Simulation summary

monoclinic (P21/c) HfO2 with Ba on 3.12% of the cation sites and compensating vacancies on 1.56% of the O sites, clamped to the polar phase's (111) plane at +1% biaxial strain, in its own lowest orientation, one quasi-random Hf31BaO63 cell | r2SCAN+rVV10 | effective coordination of Ba atoms 6.4 | average bond length of Ba 2.572 Å | effective coordination of Hf atoms 6.6 | average bond length of Hf 2.116 Å | effective coordination of O atoms 3.3 | average bond length of O 2.114 Å